{"compound": "bixbyite In2O3", "space_group": "Ia-3", "system": "Os on In's site, charge +3, spin 1, on the In site with 6 O at a mean 2.19 Å, about C2 symmetry, nucleus: In with 6 O at 2.08 to 2.43 Å, 3.43 Å from the atom with the most spin, mean of 2 alike", "method": "DD-PBE0 on HSE06 geometries", "net spin on the atom (in its Voronoi cell) [electrons]": 0.004}
{"compound": "cluster of 5 gold atoms on the otherwise adsorbate-free (110) face of rutile TiO₂", "system": "lowest in energy among the flat-lying isomers", "method": "r2SCAN+rVV10", "remark": "depends on the slab's thickness", "shortest Au-Au distance within the cluster [Å]": 2.58, "shortest distance to a surface O atom [Å]": 2.26, "net Bader charge on the cluster [e]": 0.61, "net Hirshfeld spin moment on the cluster [μB]": 0.0, "adhesion energy against the free cluster frozen in this shape (positive if bound) [eV]": 4.06}
{"compound": "H interstitial in amorphous In-Ga-Zn-O (In:Ga:Zn = 5:1:3)", "system": "mean value over the sites", "method": "DD-PBE0 + transition-state theory with r2SCAN prefactors", "remark": "a learned potential made the glass; not checked against measurements; leaves out hops that are too fast for the theory, which lowers the mean", "log10 of the lowest-barrier hop's rate per second (charge +1, the proton moves to another O, at 400 °C)": 7.8}
{"compound": "wurtzite gallium(III) nitride", "system": "S replacing N paired with Li replacing Ga, charge +1, spin 1, about Cs symmetry, nucleus: S with 3 Ga at 2.26 to 2.29 Å and 1 Li at 2.29 Å, part of the defect, 3.13 Å from the atom with the most spin", "method": "PBEsol on HSE06 geometries", "remark": "the isotropic part lacks core polarization", "isotropic ³³S hyperfine coupling a [MHz]": 9.96, "axial ³³S hyperfine coupling b (A∥ = a + 2b) [MHz]": 2.74}
{"compound": "initially bare Al(110), then modified (added F: 13.3 per nm²)", "system": "recoil ejection of F from the surface, kick along the outward normal to the F atom, which has 1 F-Al bond to the surface and is outermost, 0.90 nm² cell at 0 K", "method": "r2SCAN molecular dynamics", "remark": "this method missed its lab check on differences between elements' cohesive energies; a weaker kick sends it skimming sideways, and might free it in the end", "threshold recoil energy [eV]": 8.98, "ratio of the threshold recoil energy to the frozen-atom removal energy": 1.28}
{"compound": "gaseous Pd(OH)(hfac)", "system": "name: (hexafluoroacetylacetonato)(hydroxo)palladium", "method": "G0W0@ωB97X-D3(BJ)//ωB97X-D3(BJ)", "remark": "not checked against measurements", "binding energy of occupied level 13 (counted from the highest, with levels of like energy grouped) [eV]": 16.4, "binding energy of occupied level 14 (counted from the highest, with levels of like energy grouped) [eV]": 17.1, "binding energy of occupied level 15 (counted from the highest, with levels of like energy grouped) [eV]": 17.2, "binding energy of occupied level 16 (counted from the highest, with levels of like energy grouped) [eV]": 17.4, "binding energy of occupied level 17 (counted from the highest, with levels of like energy grouped) [eV]": 18.0, "binding energy of occupied level 18 (counted from the highest, with levels of like energy grouped) [eV]": 18.9}
{"compound": "gaseous AlCl2(OPh)", "system": "name: dichloro(phenoxo)aluminium", "method": "binary-encounter-Bethe (BEB) theory on G0W0 levels//ωB97X-D3(BJ)", "remark": "not checked against measurements", "total electron-impact ionization cross section at 10 eV [Å²]": 0.303, "total electron-impact ionization cross section at 12 eV [Å²]": 0.994, "total electron-impact ionization cross section at 15 eV [Å²]": 3.52, "total electron-impact ionization cross section at 20 eV [Å²]": 8.95, "total electron-impact ionization cross section at 30 eV [Å²]": 16.7, "total electron-impact ionization cross section at 50 eV [Å²]": 23.0}
{"compound": "HF adsorbed on the Al-terminated Ni₂Al₃(101̄1) surface", "method": "optB88-vdW//rev-vdW-DF2", "remark": "the same calculation in rev-vdW-DF2 missed its lab check on binding energies", "harmonic free energy of adsorption at 10 Pa (200 °C) [eV]": 0.60, "harmonic free energy of adsorption at 10 Pa (300 °C) [eV]": 0.80, "harmonic free energy of adsorption at 10 Pa (400 °C) [eV]": 1.00}
{"compound": "zirconium disilicide (ZrSi₂)", "space_group": "Cmcm, orthorhombic", "system": "F at an interstitial site, at 1 bar F₂, assuming no compound formation", "method": "PBEsol on rescaled r2SCAN geometries", "remark": "not checked against measurements; beyond the dilute limit, so only a formal value", "log10 of the solubility in F atoms per host atom (100 °C)": 1.2, "log10 of the solubility in F atoms per host atom (400 °C)": -1.3}
{"compound": "tetragonal SrTiO₃(001) with a TiO₂ top layer, originally bare, after O-to-Cl substitution of 0.8 O per nm² at 2 Cl per replaced O", "system": "reaction O(surface) + Cl2(g) → 2 Cl(surface) + 1/2 O2(g), surface unit cell of 1.21 nm²", "method": "r2SCAN+rVV10", "remark": "not checked against measurements", "mean reaction energy (from zero up to this coverage) [eV]": -1.54}
{"compound": "a-In-Ga-O (cation ratio In:Ga = 1:5)", "system": "O atom (bonded to 2 In and 1 Ga; 3.21 Å from the defect) at interstitial H (charge +1; as a hydroxyl; nearest metals Ga at 2.5 Å, Ga at 2.6 Å, In at 2.8 Å, Ga at 2.8 Å and Ga at 2.8 Å)", "method": "r2SCAN meta-GGA", "remark": "such values missed their lab check; a learned potential made the glass; includes a lasting rearrangement of the glass", "quadrupole coupling C_Q of ¹⁷O [MHz]": 4.68, "field-gradient asymmetry η": 0.56}
{"compound": "atomic H adsorbed on Si-terminated tetragonal MoSi₂(112) precovered with 9.7 CO per nm²", "system": "1.24 nm² surface supercell", "method": "r2SCAN+rVV10//rev-vdW-DF2", "remark": "the same calculation in rev-vdW-DF2 missed its lab check on clean surfaces; the surface itself rearranges; the layer rearranges into a lower form than its reference; may include a further rebuilding of the surface", "formation energy (against H2(g)) [eV]": 2.17, "change in adsorption energy from the clean surface (positive if weaker) [eV]": 2.79}
{"compound": "clean Au(111) surface", "system": "surface Au atom (bonded to 9 Au, and to Mo of the adsorbate; level with the adsorbate-free surface's top heavy atom; Au-Au 2.78 to 2.98 Å, Au-adsorbate Mo 2.64 Å) beside the adsorbed product of the step MoCl5 → MoCl4* + Cl*, coverage 0.86 × 10¹⁴ cm⁻²", "method": "r2SCAN ΔSCF on r2SCAN+rVV10 geometries", "remark": "its lab check passed, but had no case like this; the real surface's full reconstruction is left out; the product may have lower forms", "core-level Au 4f7/2 binding energy (from the Fermi level, calibrated to one measured line) [eV]": 84.01, "core-level Au 4f7/2 binding-energy shift (relative to the substrate's own line) [eV]": 0.07, "initial-state part of the Au 4f7/2 shift (relative to the substrate's own line) [eV]": 0.25, "final-state (screening) part of the Au 4f7/2 shift (relative to the substrate's own line) [eV]": -0.18}
{"compound": "elementary step CH₃CH(CH₃)OH* → CH₃CH(CH₂)OH* + H* on EtCp-covered Mo(110) (2.3 EtCp nm⁻²)", "system": "1.75 nm² surface supercell", "method": "harmonic transition-state theory on RPBE//rev-vdW-DF2", "remark": "may be too fast, as any rise to the separated fragments isn't counted; the reactant is unbound in this method, so this means little", "log10 of the forward rate constant in s⁻¹ (200 °C)": -3.2, "log10 of the forward rate constant in s⁻¹ (300 °C)": -0.5, "log10 of the forward rate constant in s⁻¹ (400 °C)": 1.4}
{"compound": "C-type yttrium(III) oxide", "system": "Si replacing Y, yttrium site having 6 oxygen neighbours, mean distance 2.28 Å, excess of spin-up over spin-down worth 1 μB at charge +2 and 0 μB at charge +1", "method": "r2SCAN meta-GGA", "mass-weighted displacement ΔQ between the charge states (+2/+1) [amu^½ Å]": 2.40, "largest displacement of an atom between the charge states (+2/+1) [Å]": 0.14}
{"compound": "S on N's site with added H near the interface of Si3N4 on the polar faces of GaN", "system": "Si₃N₄/GaN interface 1, gallium-polar (0001) orientation of the GaN, 3.9 Å into the GaN", "method": "TASK", "remark": "one site in one model; the same calculation in HSE06 missed its lab check", "transition level above valence band of GaN (+2/0) [eV]": 2.18}